{"compound": "MgZn3Se4", "space_group": "P-4m2", "method": "BLYP", "theoretical smallest direct gap [eV]": 1.395}
{"compound": "C6H5BrN2", "space_group": "#2", "method": "LDA", "remark": "doubtful", "harmonic average of the effective mass of holes over crystal directions [m₀]": 3.711}
{"compound": "CoIr9Ru2", "space_group": "#123", "system": "P = 3 GPa", "method": "SCAN+rVV10", "magnetic moment [μB per atom]": 0.17}
{"compound": "Sn4Cd2La3", "space_group": "#12", "method": "HSE06", "theoretical E_gap [eV]": 0.00}
{"compound": "TaHf2Cu6As6", "space_group": "#162", "method": "r²SCAN", "formation energy per atom [eV per atom]": -0.35}
{"compound": "HfNI", "space_group": "#129", "method": "SevenNet-0 (machine-learned potential)", "remark": "doubtful: it includes the strain energy of another functional's geometry", "formation energy per atom [eV per atom]": -1.49}
{"compound": "C8H8O2Te2", "space_group": "#2", "method": "HSE06+D3", "cell volume per atom [A^3/atom]": 12.4}
{"compound": "Hg4CaSr3O8", "space_group": "#6", "method": "r²SCAN", "average distance from the Hg site to its 4 nearest neighbors [Å]": 2.317}
{"compound": "Mg3SiO", "space_group": "#74", "method": "HSE06", "remark": "doubtful", "theoretical E_gap [eV]": 0.25}
{"compound": "Hg3Mg5S7Se", "space_group": "P3m1", "system": "+1% biaxial strain in the (0001) plane", "method": "PBEsol", "harmonic average of the effective mass of holes over crystal directions [m₀]": 0.331, "energy difference ΔE with respect to the unstrained lattice [meV per atom]": 1.319, "direction-averaged in-plane stress σip (positive for tension) [GPa]": 0.907}
{"compound": "Ir2Pd3RuSi3", "space_group": "#44", "method": "HSE12s+SOC", "theoretical E_gap [eV]": 0.00}
{"compound": "V3S4Se2", "space_group": "#156", "method": "rVV10", "unit cell dimension a [Å]": 3.262, "unit cell dimension c [Å]": 18.89, "mass per unit volume [g/cm3]": 4.187, "nearest-neighbor distance averaged over all atoms [Å]": 2.429}
{"compound": "Ba2Pd2SeS3", "space_group": "C2", "method": "MACE-MPA-0+D3(BJ) (machine-learned potential)", "formation energy per atom [eV per atom]": -1.27}
{"compound": "K2TaBr6", "space_group": "Fm-3m", "system": "+2.4% uniaxial strain along [110], other dimensions held", "method": "HSE06", "remark": "doubtful: the cells may be in different spin or electronic states, so their differences needn't come from the stated change", "N(E) within ~0.2 eV of EF [states/eV per atom]": 0.533, "energy difference ΔE with respect to the unstrained lattice [meV per atom]": -3.985, "uniaxial stress (tension positive) [GPa]": 0.293}
{"compound": "TaNi2ScO6", "space_group": "#146", "method": "AM05", "largest local magnetic moment (spin contribution) [μ_B]": 1.355}
{"compound": "Ca3La6BC2Pb3", "space_group": "#12", "method": "optB88-vdW", "theoretical E_gap [eV]": 0.00}